Simulation summary

Formula, Symmetry, Case, Functional, Remark, Calculated bandgap [eV], experiment
WC-type MoC, -, pressurized to 10 GPa, PBE, -, 0.00, "MoC (phase not stated) at ambient pressure: band gap 0 eV (a metal, no gap)"
bcc Ti, -, pressurized to 1.5 GPa, LDA, -, 0.00, "Ti (β (bcc), Im-3m) at ambient pressure: band gap 0 eV (metallic, no gap)"
lanthanum yttrium oxide (LaYO3), P-3m1, -, AM05, -, 3.94, -
intermetallic AlCu, R-3m, -1.2% [0001] uniaxial strain, rVV10, -, 0.00, "unstrained AlCu (C2/m): band gap 0 eV (metallic, no gap)"
zinc blende GaP, -, -, GW (G0W0 from PBE), -, 2.28, band gap 2.3 eV (p-type)
ordered W0.5Mo0.5O3, P4mm, -1% (001) biaxial strain, PBEsol, -, 0.15, -
BiTeF, P63mc, -, r²SCAN+rVV10, -, 1.27, -
GaBP2, R3m, "+1.6% biaxial strain in the (0001) plane, other dimensions held", HSE06@PBE, -, 1.38, -
wurtzite AlAs, P63mc, -, PBEsol+D3, -, 1.74, "AlAs (phase not stated): band gap 2.23 eV (4 K, indirect)"
beta-Mg3As2, P-3m1, +1% biaxial strain in the (10-10) plane, PBE+D3(BJ), "doubtful: the k-points may have missed a band edge, or a crossing of bands", 0.83, "unstrained Mg3As2 (cubic, Ia-3): band gap 2.6 eV"
ZnSiN2, P-6m2, pressurized to 12 GPa, LDA, -, 0.00, -
HfSSe, P21/m, -, PBE+D3(BJ), -, 0.55, -